Relaxed structures from a DFT study of interstitial H at the Σ9 (221)[1-10] symmetric tilt grain boundary in diamond-cubic Si

They can include metastable forms and reference structures, such as a clean host or a free molecule. Learned potentials proposed many of the starting structures, and made any amorphous part.

A periodic cell (HSi204, charge -1), relaxed in r2SCAN:
205
Lattice="11.549 0 0 0 11.549 0 0 0 31.0026" pbc="T T T"
Si 2.89 6.938 0.261
Si 6.739 6.94 0.261
Si 10.589 6.939 0.262
Si 0.965 5.625 0.683
Si 4.815 5.625 0.682
Si 8.664 5.626 0.682
Si 0.966 10.055 1.239
Si 4.815 10.056 1.24
Si 8.665 10.056 1.241
Si 2.891 8.794 1.648
Si 6.74 8.796 1.65
Si 10.591 8.795 1.65
Si 2.892 1.538 2.095
Si 6.742 1.538 2.095
Si 10.591 1.538 2.095
Si 0.967 0.331 2.699
Si 4.817 0.332 2.7
Si 8.667 0.332 2.701
Si 0.967 4.839 2.907
Si 4.817 4.839 2.906
Si 8.667 4.84 2.906
Si 2.893 3.546 3.334
Si 6.743 3.546 3.333
Si 10.591 3.545 3.333
Si 2.893 8.05 3.888
Si 6.742 8.053 3.892
Si 10.593 8.053 3.892
Si 0.969 6.748 4.312
Si 4.819 6.748 4.311
Si 8.668 6.751 4.308
Si 0.969 11.222 4.917
Si 4.819 11.222 4.918
Si 8.669 11.222 4.92
Si 2.894 9.937 5.3
Si 6.744 9.94 5.308
Si 10.594 9.94 5.309
Si 2.894 2.892 5.636
Si 6.745 2.892 5.635
Si 10.594 2.891 5.635
Si 0.97 1.635 6.196
Si 4.82 1.637 6.197
Si 8.669 1.636 6.2
Si 0.97 6.095 6.587
Si 4.821 6.096 6.586
Si 8.67 6.1 6.581
Si 2.896 4.798 7.026
Si 6.748 4.801 7.02
Si 10.591 4.8 7.02
Si 2.895 9.305 7.543
Si 6.745 9.309 7.554
Si 10.595 9.308 7.555
Si 0.971 8.023 7.954
Si 4.821 8.024 7.954
Si 8.67 8.025 7.953
Si 0.971 0.989 8.475
Si 4.821 0.987 8.476
Si 8.671 0.986 8.48
Si 2.896 11.233 8.903
Si 6.746 11.238 8.92
Si 10.598 11.238 8.919
Si 2.892 4.145 9.303
Si 6.752 4.149 9.296
Si 10.593 4.149 9.296
Si 0.961 2.896 9.863
Si 4.828 2.901 9.854
Si 8.672 2.892 9.868
Si 0.973 7.393 10.202
Si 4.825 7.389 10.201
Si 8.671 7.392 10.201
Si 2.899 6.108 10.584
Si 6.748 6.105 10.584
Si 10.596 6.109 10.583
Si 2.912 10.569 11.169
Si 6.744 10.584 11.197
Si 10.595 10.588 11.196
Si 0.975 9.285 11.613
Si 4.826 9.27 11.621
Si 8.671 9.282 11.613
Si 4.84 2.238 12.146
Si 0.983 2.235 12.16
Si 8.677 2.228 12.172
Si 2.921 0.945 12.517
Si 6.75 0.941 12.606
Si 10.607 0.944 12.604
Si 10.596 5.447 12.803
Si 2.895 5.453 12.805
Si 6.741 5.451 12.807
Si 0.974 4.237 13.4
Si 4.816 4.238 13.401
Si 8.668 4.242 13.402
Si 0.975 8.533 13.857
Si 8.661 8.539 13.859
Si 4.815 8.591 13.888
Si 2.909 7.285 14.255
Si 6.726 7.289 14.255
Si 10.592 7.279 14.255
H 1.304 1.482 14.592
Si 6.675 0.13 14.824
Si 10.56 0.15 14.826
Si 2.539 0.464 14.784
Si 8.625 10.41 15.229
Si 4.652 10.505 15.197
Si 0.918 10.378 15.25
Si 0.971 4.606 15.762
Si 4.812 4.613 15.764
Si 8.665 4.615 15.763
Si 2.888 5.932 16.177
Si 6.738 5.931 16.174
Si 10.595 5.925 16.177
Si 6.74 1.499 16.733
Si 10.597 1.5 16.746
Si 2.906 1.513 16.836
Si 0.969 2.766 17.178
Si 4.832 2.769 17.173
Si 8.667 2.755 17.151
Si 4.808 10.012 17.535
Si 0.96 10.022 17.605
Si 8.649 10.022 17.585
Si 2.899 11.196 18.22
Si 6.717 11.217 18.185
Si 10.577 11.22 18.2
Si 2.891 6.722 18.404
Si 6.732 6.717 18.403
Si 10.583 6.718 18.404
Si 0.96 8.01 18.833
Si 4.813 8.025 18.815
Si 8.656 8.014 18.823
Si 0.949 3.52 19.406
Si 4.818 3.517 19.407
Si 8.658 3.507 19.393
Si 2.884 4.814 19.812
Si 6.74 4.817 19.819
Si 10.576 4.818 19.821
Si 2.883 0.328 20.427
Si 6.73 0.332 20.405
Si 10.581 0.335 20.417
Si 0.959 1.617 20.805
Si 4.808 1.615 20.805
Si 8.655 1.614 20.802
Si 0.96 8.664 21.137
Si 4.809 8.666 21.125
Si 8.658 8.666 21.129
Si 2.885 9.917 21.705
Si 6.732 9.922 21.69
Si 10.583 9.92 21.695
Si 2.886 5.467 22.086
Si 6.738 5.47 22.092
Si 10.579 5.47 22.093
Si 0.96 6.762 22.528
Si 4.811 6.767 22.523
Si 8.659 6.77 22.531
Si 0.959 2.248 23.049
Si 4.809 2.249 23.049
Si 8.658 2.249 23.047
Si 2.884 3.533 23.447
Si 6.734 3.534 23.449
Si 10.582 3.533 23.449
Si 2.885 10.567 23.982
Si 6.734 10.57 23.971
Si 10.584 10.569 23.975
Si 0.96 0.319 24.415
Si 4.81 0.319 24.414
Si 8.659 0.319 24.412
Si 0.961 7.411 24.807
Si 4.811 7.413 24.803
Si 8.66 7.416 24.809
Si 2.886 8.665 25.372
Si 6.734 8.669 25.367
Si 10.586 8.668 25.369
Si 2.886 4.165 25.693
Si 6.736 4.165 25.694
Si 10.584 4.165 25.694
Si 0.961 5.447 26.083
Si 4.811 5.448 26.081
Si 8.66 5.449 26.083
Si 0.961 0.972 26.689
Si 4.812 0.972 26.688
Si 8.661 0.972 26.687
Si 2.887 2.276 27.106
Si 6.737 2.276 27.107
Si 10.585 2.276 27.107
Si 2.887 9.32 27.673
Si 6.736 9.322 27.67
Si 10.587 9.321 27.671
Si 0.963 10.615 28.096
Si 4.812 10.615 28.096
Si 8.662 10.615 28.096
Si 0.963 6.106 28.301
Si 4.813 6.107 28.3
Si 8.662 6.107 28.301
Si 2.888 7.311 28.907
Si 6.737 7.313 28.906
Si 10.587 7.312 28.907
Si 2.888 3.02 29.349
Si 6.738 3.02 29.349
Si 10.587 3.02 29.349
Si 0.963 4.28 29.76
Si 4.813 4.281 29.759
Si 8.663 4.281 29.76
Si 0.965 11.402 30.319
Si 4.814 11.402 30.319
Si 8.664 11.401 30.319
Si 2.89 1.167 30.74
Si 6.74 1.166 30.74
Si 10.589 1.166 30.74

A periodic cell (HSi204, charge -1), relaxed in r2SCAN:
205
Lattice="11.549 0 0 0 11.549 0 0 0 31.0026" pbc="T T T"
Si 2.889 6.94 0.26
Si 6.739 6.94 0.26
Si 10.589 6.94 0.26
Si 0.965 5.627 0.682
Si 4.814 5.626 0.681
Si 8.664 5.626 0.681
Si 0.965 10.056 1.237
Si 4.813 10.056 1.238
Si 8.665 10.056 1.238
Si 2.889 8.795 1.649
Si 6.739 8.797 1.648
Si 10.589 8.795 1.649
Si 2.889 1.539 2.094
Si 6.739 1.538 2.093
Si 10.59 1.539 2.094
Si 0.965 0.331 2.699
Si 4.814 0.333 2.697
Si 8.665 0.333 2.697
Si 0.965 4.839 2.906
Si 4.814 4.839 2.906
Si 8.665 4.839 2.906
Si 2.889 3.545 3.335
Si 6.74 3.546 3.331
Si 10.59 3.545 3.335
Si 2.889 8.05 3.891
Si 10.591 8.05 3.891
Si 6.74 8.052 3.889
Si 0.965 6.745 4.314
Si 4.816 6.749 4.309
Si 8.664 6.749 4.309
Si 0.965 11.228 4.919
Si 4.814 11.224 4.916
Si 8.666 11.224 4.916
Si 2.888 9.94 5.301
Si 6.74 9.943 5.301
Si 10.592 9.94 5.301
Si 2.886 2.893 5.639
Si 6.74 2.891 5.634
Si 10.595 2.893 5.639
Si 0.966 1.633 6.213
Si 4.813 1.639 6.195
Si 8.668 1.639 6.196
Si 0.966 6.086 6.588
Si 4.811 6.093 6.582
Si 8.67 6.093 6.582
Si 2.893 4.792 7.038
Si 6.741 4.802 7.016
Si 10.589 4.792 7.038
Si 2.888 9.312 7.547
Si 6.741 9.31 7.546
Si 10.593 9.312 7.547
Si 0.966 8.023 7.945
Si 4.816 8.028 7.941
Si 8.665 8.028 7.941
Si 0.967 1.045 8.511
Si 4.811 0.987 8.476
Si 8.671 0.987 8.476
Si 6.741 11.243 8.907
Si 10.608 11.25 8.898
Si 2.874 11.25 8.898
Si 2.837 4.11 9.309
Si 6.741 4.139 9.29
Si 10.645 4.11 9.309
Si 4.803 2.904 9.849
Si 8.679 2.904 9.849
Si 0.967 2.85 10.045
Si 0.967 7.387 10.192
Si 4.818 7.383 10.183
Si 8.665 7.383 10.183
Si 2.894 6.098 10.554
Si 6.742 6.1 10.568
Si 10.589 6.098 10.554
Si 2.896 10.577 11.164
Si 6.741 10.584 11.181
Si 10.587 10.577 11.164
Si 0.967 9.282 11.598
Si 4.818 9.275 11.592
Si 8.665 9.275 11.592
Si 4.824 2.235 12.147
Si 8.659 2.235 12.148
Si 2.953 0.899 12.594
Si 6.742 0.944 12.588
Si 10.531 0.899 12.594
Si 0.967 2.111 12.732
Si 6.741 5.435 12.789
Si 2.905 5.47 12.781
Si 10.578 5.47 12.781
Si 4.811 4.24 13.395
Si 8.672 4.24 13.395
Si 0.967 4.33 13.413
Si 0.968 8.541 13.845
Si 4.827 8.54 13.841
Si 8.657 8.54 13.841
Si 2.901 7.288 14.248
Si 6.742 7.266 14.238
Si 10.583 7.288 14.248
H 0.967 1.725 14.274
Si 2.923 0.133 14.816
Si 10.559 0.133 14.816
Si 6.741 0.15 14.819
Si 0.967 10.403 15.224
Si 4.831 10.374 15.254
Si 8.652 10.374 15.254
Si 4.813 4.62 15.756
Si 8.67 4.62 15.756
Si 0.967 4.67 15.764
Si 6.742 5.931 16.171
Si 2.901 5.954 16.184
Si 10.582 5.954 16.184
Si 2.897 1.497 16.724
Si 6.741 1.505 16.738
Si 10.586 1.498 16.724
Si 0.967 2.769 17.104
Si 4.815 2.763 17.146
Si 8.668 2.763 17.146
Si 0.967 10.025 17.585
Si 4.824 10.015 17.606
Si 8.659 10.015 17.606
Si 2.894 11.227 18.193
Si 6.741 11.231 18.204
Si 10.588 11.227 18.193
Si 2.898 6.731 18.408
Si 6.741 6.717 18.401
Si 10.584 6.731 18.408
Si 0.966 8.02 18.827
Si 4.823 8.015 18.844
Si 8.659 8.015 18.844
Si 0.966 3.503 19.361
Si 4.815 3.51 19.387
Si 8.667 3.51 19.387
Si 2.887 4.812 19.8
Si 6.74 4.811 19.807
Si 10.595 4.812 19.8
Si 2.889 0.337 20.411
Si 6.74 0.343 20.42
Si 10.591 0.337 20.411
Si 0.966 1.624 20.792
Si 4.812 1.622 20.802
Si 8.668 1.622 20.802
Si 0.965 8.67 21.131
Si 4.818 8.671 21.141
Si 8.662 8.671 21.141
Si 2.89 9.925 21.694
Si 6.74 9.929 21.701
Si 10.59 9.925 21.694
Si 2.889 5.465 22.077
Si 6.74 5.467 22.082
Si 10.591 5.466 22.077
Si 0.965 6.765 22.52
Si 4.814 6.763 22.524
Si 8.666 6.763 22.524
Si 0.965 2.253 23.04
Si 4.813 2.254 23.047
Si 8.666 2.254 23.047
Si 2.888 3.538 23.445
Si 6.739 3.537 23.446
Si 10.591 3.538 23.445
Si 2.889 10.574 23.973
Si 6.739 10.576 23.978
Si 10.589 10.574 23.974
Si 0.965 0.325 24.409
Si 4.813 0.325 24.413
Si 8.665 0.325 24.413
Si 0.965 7.414 24.8
Si 4.814 7.413 24.803
Si 8.665 7.413 24.803
Si 2.889 8.67 25.364
Si 6.739 8.669 25.365
Si 10.589 8.67 25.364
Si 2.889 4.169 25.691
Si 6.739 4.168 25.691
Si 10.589 4.169 25.691
Si 0.964 5.452 26.08
Si 4.814 5.45 26.081
Si 8.664 5.45 26.081
Si 0.964 0.976 26.685
Si 4.813 0.976 26.687
Si 8.664 0.976 26.687
Si 2.889 2.28 27.105
Si 6.739 2.28 27.105
Si 10.589 2.28 27.105
Si 2.889 9.323 27.667
Si 6.739 9.322 27.667
Si 10.589 9.323 27.667
Si 0.964 10.618 28.093
Si 4.814 10.617 28.093
Si 8.664 10.617 28.093
Si 0.964 6.11 28.299
Si 4.814 6.109 28.299
Si 8.664 6.109 28.299
Si 2.889 7.315 28.904
Si 6.739 7.314 28.905
Si 10.588 7.315 28.905
Si 2.889 3.022 29.348
Si 6.739 3.022 29.348
Si 10.589 3.022 29.348
Si 0.964 4.284 29.758
Si 4.814 4.283 29.758
Si 8.663 4.283 29.758
Si 0.964 11.403 30.317
Si 4.813 11.403 30.317
Si 8.664 11.403 30.317
Si 2.889 1.168 30.738
Si 6.739 1.167 30.738
Si 10.589 1.168 30.738

A periodic cell (Si204), relaxed in r2SCAN:
204
Lattice="11.549 0 0 0 11.549 0 0 0 31.0026" pbc="T T T"
Si 1.269 1.754 0.112
Si 5.119 1.754 0.112
Si 8.968 1.754 0.112
Si 3.194 3.068 0.531
Si 7.044 3.068 0.531
Si 10.893 3.068 0.531
Si 3.194 8.842 1.056
Si 7.043 8.842 1.056
Si 10.893 8.842 1.056
Si 1.269 7.529 1.475
Si 5.118 7.529 1.475
Si 8.968 7.529 1.475
Si 1.268 0.409 2.036
Si 5.118 0.409 2.036
Si 8.967 0.409 2.036
Si 3.193 10.698 2.446
Si 7.043 10.698 2.446
Si 10.892 10.698 2.446
Si 3.193 3.441 2.889
Si 7.043 3.441 2.889
Si 10.893 3.441 2.889
Si 1.268 2.236 3.493
Si 5.118 2.236 3.493
Si 8.968 2.236 3.493
Si 1.268 6.743 3.7
Si 5.118 6.743 3.7
Si 8.967 6.743 3.7
Si 3.193 5.45 4.125
Si 7.042 5.45 4.125
Si 10.892 5.45 4.125
Si 3.192 9.954 4.688
Si 7.042 9.954 4.688
Si 10.892 9.954 4.688
Si 1.267 8.651 5.106
Si 5.117 8.651 5.105
Si 8.967 8.651 5.105
Si 1.267 1.578 5.712
Si 5.116 1.578 5.712
Si 8.966 1.578 5.712
Si 3.192 0.296 6.1
Si 7.041 0.296 6.1
Si 10.891 0.296 6.1
Si 3.192 4.796 6.428
Si 7.041 4.796 6.428
Si 10.891 4.796 6.428
Si 1.267 3.542 6.99
Si 5.116 3.542 6.99
Si 8.966 3.542 6.99
Si 1.266 7.999 7.381
Si 5.116 7.999 7.381
Si 8.966 7.999 7.381
Si 3.191 6.701 7.819
Si 7.041 6.701 7.818
Si 10.89 6.701 7.818
Si 3.191 11.213 8.345
Si 7.041 11.213 8.345
Si 10.89 11.213 8.345
Si 1.266 9.93 8.743
Si 5.116 9.93 8.743
Si 8.966 9.93 8.743
Si 1.265 2.893 9.27
Si 5.115 2.893 9.27
Si 8.965 2.893 9.27
Si 3.19 1.596 9.708
Si 7.04 1.596 9.708
Si 10.889 1.596 9.708
Si 3.19 6.052 10.099
Si 7.04 6.052 10.098
Si 10.89 6.052 10.098
Si 1.265 4.798 10.66
Si 5.115 4.798 10.66
Si 8.965 4.798 10.66
Si 1.265 9.298 10.989
Si 5.115 9.298 10.989
Si 8.964 9.299 10.989
Si 3.19 8.017 11.377
Si 7.04 8.017 11.376
Si 10.889 8.017 11.376
Si 3.19 0.943 11.983
Si 7.04 0.943 11.983
Si 10.889 0.943 11.983
Si 1.265 11.189 12.4
Si 5.115 11.189 12.4
Si 8.964 11.189 12.4
Si 1.265 4.144 12.963
Si 5.114 4.144 12.963
Si 8.964 4.144 12.963
Si 3.19 2.851 13.388
Si 7.039 2.851 13.388
Si 10.889 2.851 13.388
Si 3.191 7.358 13.595
Si 7.04 7.358 13.595
Si 10.89 7.358 13.595
Si 1.265 6.153 14.199
Si 5.115 6.153 14.2
Si 8.965 6.153 14.199
Si 1.265 10.445 14.643
Si 5.115 10.445 14.643
Si 8.964 10.446 14.643
Si 3.19 9.185 15.052
Si 7.04 9.185 15.052
Si 10.889 9.185 15.052
Si 3.19 2.065 15.613
Si 7.04 2.065 15.613
Si 10.889 2.065 15.613
Si 1.265 0.752 16.032
Si 5.115 0.752 16.032
Si 8.965 0.752 16.032
Si 1.265 6.526 16.558
Si 5.115 6.526 16.558
Si 8.964 6.526 16.558
Si 3.19 7.839 16.976
Si 7.039 7.839 16.976
Si 10.889 7.839 16.976
Si 3.191 3.41 17.537
Si 7.04 3.41 17.537
Si 10.89 3.411 17.537
Si 1.266 4.671 17.947
Si 5.115 4.67 17.947
Si 8.965 4.671 17.947
Si 1.266 0.378 18.39
Si 5.115 0.378 18.39
Si 8.965 0.378 18.39
Si 3.191 1.583 18.995
Si 7.04 1.583 18.995
Si 10.89 1.583 18.995
Si 3.191 8.625 19.201
Si 7.041 8.625 19.201
Si 10.89 8.625 19.201
Si 1.266 9.918 19.627
Si 5.116 9.918 19.627
Si 8.966 9.918 19.627
Si 1.266 5.414 20.189
Si 5.116 5.414 20.189
Si 8.966 5.414 20.189
Si 3.191 6.717 20.607
Si 7.041 6.717 20.607
Si 10.891 6.717 20.607
Si 3.192 2.241 21.214
Si 7.041 2.241 21.214
Si 10.891 2.241 21.214
Si 1.267 3.523 21.601
Si 5.117 3.523 21.601
Si 8.966 3.523 21.601
Si 1.267 10.572 21.93
Si 5.117 10.572 21.93
Si 8.966 10.572 21.93
Si 3.192 0.277 22.491
Si 7.042 0.277 22.491
Si 10.891 0.277 22.491
Si 3.192 7.37 22.882
Si 7.042 7.37 22.882
Si 10.892 7.37 22.882
Si 1.268 8.667 23.32
Si 5.117 8.667 23.32
Si 8.967 8.667 23.32
Si 1.268 4.155 23.846
Si 5.118 4.155 23.846
Si 8.967 4.155 23.846
Si 3.193 5.438 24.244
Si 7.042 5.438 24.245
Si 10.892 5.438 24.245
Si 3.193 0.926 24.771
Si 7.043 0.926 24.771
Si 10.892 0.926 24.771
Si 1.268 2.224 25.209
Si 5.118 2.224 25.209
Si 8.968 2.224 25.209
Si 1.268 9.316 25.6
Si 5.118 9.316 25.6
Si 8.968 9.316 25.6
Si 3.193 10.57 26.161
Si 7.043 10.57 26.161
Si 10.893 10.57 26.161
Si 3.193 6.07 26.49
Si 7.043 6.07 26.49
Si 10.893 6.07 26.49
Si 1.269 7.352 26.877
Si 5.118 7.352 26.877
Si 8.968 7.352 26.878
Si 1.269 2.876 27.484
Si 5.119 2.876 27.484
Si 8.968 2.876 27.484
Si 3.194 4.179 27.901
Si 7.043 4.179 27.901
Si 10.893 4.179 27.901
Si 3.194 11.224 28.464
Si 7.044 11.224 28.464
Si 10.893 11.224 28.464
Si 1.269 0.968 28.89
Si 5.119 0.968 28.89
Si 8.968 0.968 28.89
Si 1.269 8.01 29.096
Si 5.119 8.01 29.096
Si 8.968 8.01 29.096
Si 3.194 9.215 29.701
Si 7.044 9.215 29.701
Si 10.893 9.215 29.701
Si 3.194 4.923 30.144
Si 7.043 4.923 30.144
Si 10.893 4.923 30.144
Si 1.269 6.183 30.554
Si 5.119 6.183 30.554
Si 8.968 6.183 30.554
